{"compound": "Co2Mn2Y", "space_group": "I4/mmm, tetragonal", "system": "(110)-plane biaxial strain: -0.5%", "method": "DFT-r2SCAN", "remark": "doubtful", "calculated band gap [eV]": 0.00}
{"compound": "O5Sc2Sr2", "space_group": "P4/mmm, tetragonal", "method": "HISS", "calculated E_g^dir [eV]": 4.186}
{"compound": "Cl (chlorine)", "space_group": "Cmce, orthorhombic", "method": "GW (G₀W₀@HSE06)", "calculated band gap [eV]": 7.04}
{"compound": "Au3Mn2", "space_group": "I4/mmm, tetragonal", "system": "(001)-plane biaxial strain: +2%", "method": "MACE-MPA-0 (machine-learned potential)", "volume [Å^3/atom]": 17.3}
{"compound": "V3Fe2Pt", "space_group": "P3m1", "method": "DFT-PBEsol", "lowest zone-centre optic mode frequency (negative when imaginary) [cm-1]": -105.2}
{"compound": "As5GaSe6Te3", "space_group": "P3m1, trigonal", "system": "(0001)-plane biaxial strain: -1.5%", "method": "evGW0@r2SCAN", "calculated E_g^dir [eV]": 0.805}
{"compound": "TaVW6", "space_group": "Cmmm, orthorhombic", "method": "DFT-HSE06", "E_f [eV atom⁻¹]": -0.07}
{"compound": "Nb7Si", "space_group": "I4/mmm, tetragonal", "system": "in the V7Si lattice", "method": "DFT-PBEsol", "optical reflectance for 589 nm light [%]": 71.67, "RI at 589 nm": 4.220, "extinction coefficient at 589 nm": 5.687, "RI at 193 nm": 2.059, "extinction coefficient at 193 nm": 3.371}
{"compound": "GePdZr", "space_group": "P-6m2, hexagonal", "method": "PET-OMAD-S (machine-learned potential)", "volume [Å^3/atom]": 16.9}
{"compound": "Al2MgSe2Te2", "space_group": "C2, monoclinic", "method": "DFT-PBEsol", "Θ_D (elastic) [K]": 220.7}
{"compound": "RhPtNiGa", "space_group": "F-43m", "method": "DFT (LDA)", "magnetic moment [μB/atom]": 0.20}
{"compound": "KBiF6 (potassium hexafluorobismuthate)", "space_group": "R-3, rhombohedral", "method": "DFT-PBEsol", "remark": "without LO-TO splitting", "top zone-centre optical mode [cm-1]": 536}